Computed values

loss of I⁻ from CHF2I on gas-phase electron attachment to leave neutral CHF2 by CCSD(T)//ωB97X-D3(BJ) (remark: not checked against measurements) -> thermochemical threshold at 0 K -0.74 eV
gas-phase dissociative ionization e⁻ + SnH3(NHtBu) → SnH3⁺ + NHtBu + 2 e⁻ by ωB97M-V//ωB97X-D3(BJ) (remark: not checked against measurements) -> thermochemical threshold at 0 K 10.44 eV
Ir(NH3)⁺ + CO + 2e⁻ channel in electron ionization of gas-phase Ir(CO)(NH3) by ωB97M-V//ωB97X-D3(BJ) (remark: not checked against measurements; unsure, as CCSD(T) disagrees) -> thermochemical threshold at 0 K 9.98 eV
gas-phase ion-pair formation e⁻ + Cu(OMe) → Cu⁻ + OCH3⁺ (rearranged) + e⁻ by B2GP-PLYP-D3(BJ)//ωB97X-D3(BJ) (remark: not checked against measurements) -> thermochemical threshold at 0 K 8.61 eV
dipolar dissociation (DD) channel e⁻ + CoCl(OH) → [OH]⁻ + [CoCl]⁺ + e⁻ (gas phase) by ωB97M-V//ωB97X-D3(BJ) (remark: not checked against measurements) -> thermochemical threshold at 0 K 11.08 eV
gas-phase dissociative ionization e⁻ + SiCl3(OMe) → SiCl2(OMe)⁺ + Cl + 2 e⁻ by PBE0-D3(BJ)//ωB97X-D3(BJ) (remark: not checked against measurements) -> thermochemical threshold at 0 K 12.05 eV
gas-phase ion-pair dissociation e⁻ + SiHClBrI → SiHClI⁺ + Br⁻ + e⁻ by ωB97M-V//ωB97X-D3(BJ) (remark: not checked against measurements) -> thermochemical threshold at 0 K 8.11 eV
gas-phase ion-pair dissociation e⁻ + CHClBr2 → CHClBr⁺ + Br⁻ + e⁻ by ωB97M-V//ωB97X-D3(BJ) (remark: not checked against measurements) -> thermochemical threshold at 0 K 7.35 eV
gas-phase dissociative ionization e⁻ + CF3CHFCF3 → i-C3F7 + H⁺ + 2 e⁻, parent molecule: 1,1,1,2,3,3,3-heptafluoropropane by r2SCAN-D4//ωB97X-D3(BJ) -> thermochemical threshold at 0 K 17.69 eV
loss of Cl⁻ from AlCl2(OH) on gas-phase electron attachment to leave neutral AlCl(OH) by ωB97M-V//ωB97X-D3(BJ) (remark: not checked against measurements) -> thermochemical threshold at 0 K 1.50 eV
gas-phase dissociative ionization e⁻ + Se(OEt)2 → Se(OEt) + OEt⁺ (rearranged) + 2 e⁻ by r2SCAN-D4//ωB97X-D3(BJ) (remark: not checked against measurements) -> thermochemical threshold at 0 K 8.66 eV
the gas-phase dissociative ionization e⁻ + SiEt(OMe)2 → SiEt(OMe) + OCH3⁺ (rearranged) + 2 e⁻ by r2SCAN-D4//ωB97X-D3(BJ) (remark: not checked against measurements) -> thermochemical threshold at 0 K 10.86 eV
gas-phase dissociative electron attachment e⁻ + GaF3(NCMe) → GaF2(NCMe)⁻ (as loosely held pieces) + F, NCMe: acetonitrile by r2SCAN-D4//ωB97X-D3(BJ) (remark: not checked against measurements) -> thermochemical threshold at 0 K 2.80 eV
gas-phase ion-pair dissociation e⁻ + Rh(O)H → RhH⁺ + O⁻ + e⁻ by PBE0-D3(BJ)//ωB97X-D3(BJ) (remark: not checked against measurements) -> thermochemical threshold at 0 K 10.78 eV
the gas-phase dissociative ionization e⁻ + Mo(CO)(NH3) → Mo(NH3) + CO⁺ + 2 e⁻ by PBE0-D3(BJ)//ωB97X-D3(BJ) (remark: not checked against measurements; a ground state's spin is unsure) -> thermochemical threshold at 0 K 15.47 eV
gas-phase dissociative ionization e⁻ + RhCp(C2H4) → RhCp⁺ + C2H4 + 2 e⁻ by B2GP-PLYP-D3(BJ)//ωB97X-D3(BJ) (remark: not checked against measurements) -> thermochemical threshold at 0 K 8.55 eV
the gas-phase ion-pair formation e⁻ + PH(CF3) → PH⁻ + CF3⁺ + e⁻ by ωB97M-V//ωB97X-D3(BJ) (remark: not checked against measurements) -> thermochemical threshold at 0 K 10.83 eV
the gas-phase dissociative ionization e⁻ + BMe2(NEtMe) → BMe2⁺ + NEtMe + 2 e⁻ by B2GP-PLYP-D3(BJ)//ωB97X-D3(BJ) (remark: not checked against measurements) -> thermochemical threshold at 0 K 11.20 eV
gas-phase dissociative ionization e⁻ + MoCl2(NCMe)2 → MoCl2(NCMe)⁺ (rearranged) + MeCN + 2 e⁻, NCMe: acetonitrile by r2SCAN-D4//ωB97X-D3(BJ) (remark: not checked against measurements) -> thermochemical threshold at 0 K 8.08 eV
dissociative attachment process e + NbFCl3 → F + NbCl3⁻ in the gas phase by ωB97M-V//ωB97X-D3(BJ) (remark: not checked against measurements) -> thermochemical threshold at 0 K 3.38 eV
the gas-phase ion-pair formation e⁻ + SnCl3(dmae) → SnCl2(dmae)⁺ + Cl⁻ + e⁻, dmae: 2-dimethylaminoethoxo by ωB97M-V//ωB97X-D3(BJ) (remark: not checked against measurements) -> thermochemical threshold at 0 K 6.52 eV
gas-phase dissociative electron attachment e⁻ + GaMe2F → GaMeF + CH3⁻ by PBE0-D3(BJ)//ωB97X-D3(BJ) (remark: not checked against measurements) -> thermochemical threshold at 0 K 3.18 eV
gas-phase ion-pair formation e⁻ + InCl3(PMe3) → InCl2(PMe3)⁺ + Cl⁻ + e⁻ by r2SCAN-D4//ωB97X-D3(BJ) (remark: not checked against measurements) -> thermochemical threshold at 0 K 6.79 eV
gas-phase dissociative ionization e⁻ + SiMe2(OSiMe3) → SiMe(OSiMe3)⁺ + CH3 + 2 e⁻ by B2GP-PLYP-D3(BJ)//ωB97X-D3(BJ) (remark: not checked against measurements) -> thermochemical threshold at 0 K 9.74 eV